| formula | symmetry | theory | result |
|---|---|---|---|
| Ta3Ge (110) surface | Pnma | r2SCAN | workfunction 4.64 eV |
| W6O15N | Pm | PBEsol | rigidity modulus 99 GPa; modulus of elasticity in tension 260 GPa |
| Li4VO4F | Cc | r2SCAN | mean atomic volume 11.0 Å^3/atom |
| Mn5Ti3GeO18 | Cm | r2SCAN | mass per unit volume 4.72 g/cm3; decomposition energy ΔE_d (compound minus competing phases) 40 meV/atom; cohesive energy E_c 5.54 eV/atom |
| Gd2Mo2O7 | I41/a | r²SCAN+U | mean atomic volume 12.7 Å^3/atom |
| LaSbSiO6 | P21/m | r2SCAN | formation energy -2.57 eV/atom |
| ScZr2N2S2 | R-3m | rev-vdW-DF2 | net magnetic moment μ 0.00 Bohr magnetons per atom |
| Li5Cu3Ti3GeO12 | P-1 | r²SCAN+U | formation energy -2.36 eV/atom |
| K2BeSi4 | Pmmn | r2SCAN | net magnetic moment μ 0.00 Bohr magnetons per atom |
| GaAl2As3 | Cc | HSE06 | mean atomic volume 22.9 Å^3/atom |
| MnNbBO5 | P-1 | r²SCAN+U | mean atomic volume 10.9 Å^3/atom |
| GeSbTe3 | C2/m | HSE06+D3 | net magnetic moment μ 0.00 Bohr magnetons per atom |